crystal; symmetry; case; theory; result
ordered In0.6Al0.4P0.6As0.4; Imm2, no. 44; -; r²SCAN; V/N 24.5 Å^3/atom
SrPtNi; Imma, no. 74; -; SevenNet-0 (machine-learned potential); lowest optical phonon frequency at Γ (imaginary shown as negative) 61.21 1/cm
Ca2MgGa3; R-3m, no. 166; at the lattice parameters of Ca2MgAl3; r²SCAN; "mean density of states in a window of roughly ±0.2 eV centred on EF 0.451 states/eV per atom; direction-averaged ωp 6.293 eV; intraband plasma energy for polarisation parallel to the basal plane 6.928 eV; Drude plasma frequency for light polarized along c 4.779 eV; direction-averaged ρλ 11.58 10⁻¹⁶ Ω m²; bulk resistivity × MFP, basal plane 10.26 10⁻¹⁶ Ω m²"
Al3BN4; P-43m, no. 215; at 1.5 GPa; RS-DDH; theoretical lowest direct band-gap energy E_dir 5.156 eV
HgInPSe; R3m, no. 160; -; B3LYP; theoretical lowest direct band-gap energy E_dir 0.660 eV
Rb2N3I; P4/mbm, no. 127; -; HSE06+BSE; "ground-state direct-exciton binding energy 2.514 eV; lowest bright exciton energy 4.280 eV; refractive index at 589 nm including excitonic effects 1.840"
ordered Mg0.25Hg0.25Zn0.5Te; P3m1, no. 156; -1% (0001) biaxial strain; PET-OMat-S (machine-learned potential); V/N 32.1 Å^3/atom
Y2InSc3O6; C2/m; -; DFT-LDA; "mean density of states in a window of roughly ±0.4 eV centred on EF 0.339 states/eV per atom; ΔH_mix relative to YScO2 (R-3m) and InScO2 (R-3m) 27.73 meV atom⁻¹"